First-principles data

Mg2La in P63/mmc | anisotropic Eliashberg theory in r²SCAN | superconducting temperature by anisotropic Eliashberg theory in r2SCAN: 3.6 K [experiment: Mg2La (C15, Fd-3m): superconducting temperature 1.05 K]